First-principles data

| Formula | Case | Theory | Remark | Core-level Al 2p3/2 binding-energy shift (relative to the substrate's own line) [eV] | Initial-state part of the Al 2p3/2 shift (relative to the substrate's own line) [eV] | Final-state (screening) part of the Al 2p3/2 shift (relative to the substrate's own line) [eV] |
|---|---|---|---|---|---|---|
| hydroxylated α-Al2O3 (0001) facet with bridge-bonded OH at a surface concentration of 15.3/nm² | Al atom (in C4H10AlO4; bonded to O and C, and to 3 O of the surface) of the adsorbed product of the step O-AlMe(OiPr)* + O3 → O-AlMe(OCMe2-OOOH)* (earlier: AlMe2(OiPr) monomer binds at O-H and loses Me as CH4), surface coverage 0.73 nm⁻² | r2SCAN ΔSCF on r2SCAN+rVV10 geometries | its lab check passed, but had no case like this; the product may have lower forms | 0.12 | -0.11 | 0.23 |